Calculated properties

Crystal & Case & Theory & Remark & Result \\
\hline
underdense amorphous InGaZnO$_{4}$ of density 5.24 g/cm³ & O atom (bonded to 1 In, 1 Ga and 1 Zn at 1.83 to 2.21 Å), defect-free, quenched sample 8 & HSE06 on r2SCAN geometries & such values missed their lab check; a learned potential made the glass & C_Q(¹⁷O) 5.14 MHz \\
gas-phase protolysis InCp + HCOOH → In(HCOO) + CpH & - & ωB97X-D3(BJ) & - & In-O bond length in the first product (bond formed by the reaction) 2.34 Å; MBO of the newly formed In–O bond in product 1 0.72; q$_{Hirshfeld}$(In) in product 1 0.42 e; newly formed H–C bond distance in product 2 1.11 Å; Mayer bond order of the new H-C bond in the second product 0.92 \\
gas-phase reaction Ti(NHtBu)(OMe)3 → Ti(OMe)3 + NHtBu & - & a collision-limit estimate on ωB97M-V//PBE0-D3(BJ) & not checked against measurements & upper-bound log10 k(p→∞) at 200 °C, with k in s⁻¹ -12.2; upper-bound log10 k(p→∞) at 300 °C, with k in s⁻¹ -6.3; upper-bound log10 k(p→∞) at 400 °C, with k in s⁻¹ -2.1 \\
Ge(100)-(2×1):H,OH (one of each per dimer, OH at the same end of every dimer in a row) & band of the umbrella of CH3 bonded to Si (3 modes per cell) at the reacting site after the step O-H* + SiMe3(NMe2) → O-SiMe3* + HNMe2, 1.3 nm² cell & r2SCAN+rVV10 & not checked against measurements; this method's intensities are noisy on Si and Ge, and weak ones by twofold or more; the product may have lower forms & infrared intensity per cell for polarization perpendicular to the surface 24 km/mol \\
gas-phase dissociative ionization e⁻ + HfCp2H → HfCp2⁺ + H + 2 e⁻ & - & ωB97M-V//ωB97X-D3(BJ) & not checked against measurements & thermochemical reaction threshold ΔE(0 K) 8.68 eV \\
F$_{2}$ on the pristine trigonal α-quartz SiO$_{2}$ (0001) surface closed by siloxane bridges & coverage 0.70 per nm², intact & RPBE-D3//r2SCAN+rVV10 & not checked against measurements & adsorption energy E$_{ads}$ (negative = exothermic) -0.06 eV \\
CH$_{3}$C(C)(CH$_{3}$)NH$_{2}$ on Rh(111) & - & RPBE//rev-vdW-DF2 & the same calculation in rev-vdW-DF2 missed its lab check & formation energy referenced to gas-phase CH$_{4}$, NH$_{3}$ and H$_{2}$ 4.06 eV \\
N overlayer of adatoms on Si-terminated TaSi$_{2}$(10-12) & 1.53 nm² cell & RPBE//rev-vdW-DF2 & not checked against measurements; the surface itself rearranges; may be far too high, as forms that rebuild the surface were set aside & average formation energy per adsorbate at a coverage of 16.4 nm⁻², relative to gas-phase N$_{2}$ -0.25 eV \\